a-HfSiO4 covered by largely disordered CaMo, with 7 interfacial O atoms per nm² was studied in r²SCAN (remark: a learned potential made the glass), where its work function of the parted electrode equals 2.714 eV.
a-Al2O3 covered by crystalline Pt3Ir, with 7 interfacial O atoms per nm² was studied in r²SCAN (remark: a learned potential made the glass), where its work function of the parted electrode equals 6.513 eV and its unrelaxed work of separation equals 1.457 J/m².
Within r²SCAN, a-HfO2 covered by crystalline MoW, with 7 interfacial O atoms per nm² (remark: a learned potential made the glass) is found to have a work function of the parted electrode of 5.627 eV and a unrelaxed work of separation of 3.027 J/m².
a-Al2O3 covered by largely disordered IrPb, with 7 interfacial O atoms per nm² was studied in r²SCAN (remark: a learned potential made the glass), where its work function of the parted electrode equals 4.384 eV.
Within r²SCAN, a-ZrO2 covered by largely disordered Ni3Hf, with 2 interfacial O atoms per nm² (remark: a learned potential made the glass) is found to have a work function of the parted electrode of 4.178 eV and a unrelaxed work of separation of 3.959 J/m².
Within r²SCAN, Ta3Fe on amorphous Al2O3 (remark: a learned potential made the glass) is found to have a work function of the parted electrode of 3.965 eV and a unrelaxed work of separation of 2.827 J/m².
Within r²SCAN, a-ZrO2 covered by HfNb (remark: a learned potential made the glass) is found to have a work function of the parted electrode of 3.700 eV and a unrelaxed work of separation of 3.928 J/m².
Within r²SCAN, a-Al2O3 covered by NbSc (remark: a learned potential made the glass) is found to have a work function of the parted electrode of 3.049 eV and a unrelaxed work of separation of 3.936 J/m².
Within r²SCAN, a-HfO2 covered by largely disordered Lu, with 2 interfacial O atoms per nm² (remark: a learned potential made the glass) is found to have a work function of the parted electrode of 3.219 eV and a unrelaxed work of separation of 4.511 J/m².
a-Al2O3 covered by crystalline Ir3Ru, with 7 interfacial O atoms per nm² was studied in r²SCAN (remark: a learned potential made the glass), where its work function of the parted electrode equals 6.362 eV and its unrelaxed work of separation equals 1.421 J/m².
crystalline Mo3Ag on amorphous HfSiO4 with 2 O/nm² between them was studied in r²SCAN (remark: a learned potential made the glass), where its work function of the parted electrode equals 4.794 eV and its unrelaxed work of separation equals 1.438 J/m².
Within r²SCAN, a-ZrO2 covered by In (remark: a learned potential made the glass) is found to have a work function of the parted electrode of 3.930 eV and a unrelaxed work of separation of 0.349 J/m².
GaW on amorphous HfSiO4 was studied in r²SCAN (remark: a learned potential made the glass), where its work function of the parted electrode equals 4.453 eV and its unrelaxed work of separation equals 0.371 J/m².
a-ZrO2 covered by Al3Ti was studied in r²SCAN (remark: a learned potential made the glass), where its work function of the parted electrode equals 4.131 eV and its unrelaxed work of separation equals 2.127 J/m².
Within r²SCAN, a-HfSiO4 covered by Lu (remark: a learned potential made the glass) is found to have a work function of the parted electrode of 2.999 eV and a unrelaxed work of separation of 3.645 J/m².
a-HfO2 covered by Ta3Ag was studied in r²SCAN (remark: a learned potential made the glass), where its work function of the parted electrode equals 3.914 eV and its unrelaxed work of separation equals 1.834 J/m².
Within r²SCAN, a-Al2O3 covered by crystalline MoVN2 (remark: a learned potential made the glass) is found to have a work function of the parted electrode of 3.583 eV and a unrelaxed work of separation of 1.437 J/m².
a-ZrO2 covered by largely disordered AlNi, with 2 interfacial O atoms per nm² was studied in r²SCAN (remark: a learned potential made the glass), where its work function of the parted electrode equals 4.675 eV and its unrelaxed work of separation equals 3.075 J/m².
a-ZrO2 covered by crystalline Hf3WN4, with 7 interfacial O atoms per nm² was studied in r²SCAN (remark: a learned potential made the glass), where its work function of the parted electrode equals 5.524 eV.
Within r²SCAN, a-ZrO2 covered by crystalline Al, with 2 interfacial O atoms per nm² (remark: a learned potential made the glass) is found to have a work function of the parted electrode of 4.470 eV and a unrelaxed work of separation of 3.003 J/m².
a-ZrO2 covered by largely disordered Pt3Sr, with 7 interfacial O atoms per nm² was studied in r²SCAN (remark: a learned potential made the glass), where its work function of the parted electrode equals 3.087 eV.
a-HfO2 covered by crystalline ScTaN2, with 4.5 interfacial O atoms per nm² was studied in r²SCAN (remark: a learned potential made the glass), where its work function of the parted electrode equals 5.053 eV.
Within r²SCAN, a-ZrO2 covered by Ca3Y (remark: a learned potential made the glass) is found to have a work function of the parted electrode of 2.945 eV.
a-Al2O3 covered by crystalline HfAlN2, with 2 interfacial O atoms per nm² was studied in r²SCAN (remark: a learned potential made the glass), where its work function of the parted electrode equals 4.093 eV and its unrelaxed work of separation equals 3.215 J/m².
Within r²SCAN, a-Al2O3 covered by largely disordered Pb3Cd, with 2 interfacial O atoms per nm² (remark: a learned potential made the glass) is found to have a work function of the parted electrode of 4.659 eV and a unrelaxed work of separation of 1.932 J/m².
Within r²SCAN, a-Al2O3 covered by crystalline HfN, with 2 interfacial O atoms per nm² (remark: a learned potential made the glass) is found to have a work function of the parted electrode of 4.664 eV and a unrelaxed work of separation of 3.927 J/m².
Within r²SCAN, a-HfO2 covered by W3Be (remark: a learned potential made the glass) is found to have a work function of the parted electrode of 4.264 eV and a unrelaxed work of separation of 3.021 J/m².
Within r²SCAN, a-ZrO2 covered by Zn3Ru (remark: a learned potential made the glass) is found to have a work function of the parted electrode of 3.951 eV and a unrelaxed work of separation of 0.990 J/m².
a-HfO2 covered by crystalline CdPt was studied in r²SCAN (remark: a learned potential made the glass), where its work function of the parted electrode equals 4.323 eV and its unrelaxed work of separation equals 1.439 J/m².
Within r²SCAN, a-HfO2 covered by crystalline AuMo, with 4.5 interfacial O atoms per nm² (remark: a learned potential made the glass) is found to have a work function of the parted electrode of 5.819 eV and a unrelaxed work of separation of 2.882 J/m².
Within r²SCAN, a-HfO2 covered by crystalline W3Mo, with 7 interfacial O atoms per nm² (remark: a learned potential made the glass) is found to have a work function of the parted electrode of 5.618 eV and a unrelaxed work of separation of 2.887 J/m².
a-HfSiO4 covered by crystalline Hf3Ti, with 4.5 interfacial O atoms per nm² was studied in r²SCAN (remark: a learned potential made the glass), where its work function of the parted electrode equals 3.910 eV and its unrelaxed work of separation equals 2.052 J/m².